Calculated properties

crystal; symmetry; case; method; remark; result; lab value
MgSc2S4(110)/AlSb(110) stack; -; -; r2SCAN+rVV10; -; "work of separation 0.744 J/m²; shortest distance across 2.27 Å; interface dipole -0.717 eV"; -
Hf2SnC MAX phase; -; -; r2SCAN+rVV10; -; "density 11.80 g/cm³; energy above competing phases -23 meV/atom; cohesive energy 7.01 eV/atom; states at Fermi level 0.37 per eV per atom"; density = 11.8 g/cm³ (theoretical density from lattice parameters)
NbSi2/InGaP2(110) stack; -; -; r2SCAN meta-GGA; -; interface energy 1.29 J/m²; -
P-6m2 WN(10-12) on I-42d CuBS2(110); -; -; r2SCAN+rVV10; this method failed a lab check: work of separation; work of separation 2.70 J/m²; -
film of Co(0001) on PbWO4(101) (scheelite structure); -; -; r2SCAN+rVV10; -; spacing 2.13 Å; -
arsenene/In2Se3-tet heterobilayer; -; -; HSE06 with r2SCAN's spin-orbit shift; -; "calculated lower sheet's gap 1.50 eV; calculated upper sheet's gap 2.12 eV"; -
ZnIn2Te4(100)/Cu2O(110) stack; -; -; r2SCAN+rVV10; -; "work of separation 0.593 J/m²; shortest distance across 2.45 Å; interface dipole 0.945 eV"; -
cubic HfO2(111)/GeS(100) stack; -; -; r2SCAN+rVV10; -; "work of separation 0.373 J/m²; shortest distance across 2.95 Å; interface dipole 0.0507 eV"; -
Pnma MoO3(100) on Cmcm Al2TiO5(010); -; -; r2SCAN+rVV10 with HSE06 band edges; -; "valence offset (film less substrate) -0.533 eV; conduction offset (film less substrate) -2.05 eV"; -
rhombohedral Al2O3(11-23) with a RuAs2(010) overlayer; -; -; r2SCAN+rVV10 with HSE06 band edges; -; "valence offset (film less substrate) 1.86 eV; conduction offset (film less substrate) -5.34 eV"; -
Ba3Y4O9; R32; (01-12) surface; r2SCAN meta-GGA; -; ionization potential 4.1 eV; -
HfPt/ZrO2 interface; -; -; r2SCAN meta-GGA; "a learned potential made the glass; this method failed a lab check: effective work function on HfO₂"; effective work function 3.75 eV; -
TiSi on CdZnTe2(001); -; -; r2SCAN meta-GGA; -; interface energy 0.766 J/m²; -
P-3m1 Sm2O2S(01-11) on R-3m LaCuO2(01-12); -; -; r2SCAN+rVV10; -; "work of separation 1.10 J/m²; shortest distance across 2.43 Å; interface dipole 0.655 eV"; -
Ga0.5In0.5P/In0.375Al0.625As0.4375P0.5625 heterojunction (substrate: GaAs(001)); -; -; HSE06+SOC; -; "electron barrier from the first layer into the second 0.0175 eV; hole barrier from the first layer into the second 0.0413 eV; calculated first layer's gap 1.94 eV; calculated second layer's gap 2.00 eV"; -
cubic CdS(110) with a Ca3WO6(10-1) overlayer; -; -; r2SCAN+rVV10 with HSE06 band edges; -; "valence offset (film less substrate) -1.36 eV; conduction offset (film less substrate) 1.15 eV"; -